DFT results

Q: What does r²SCAN give for tetragonal intermetallic Au4CuBi4 (space group I-42m) (at 2 GPa)?
A: The change in volume is -2.243 %.

Task: estimate the HSE06+D3 result for trigonal Ga3 In5 Se4 Te4 (space group P3m1) (at 4 GPa).
Answer: change in volume -11.64 %

Task: estimate the HSE06+D3 result for trigonal Al2 Ga6 S3 Se5 (space group P3m1) (at 1 GPa).
Answer: change in volume -3.947 %

Task: estimate the r²SCAN result for Pd6SbTe2 (space group I4mm) (at 5 GPa).
Answer: change in volume -4.260 %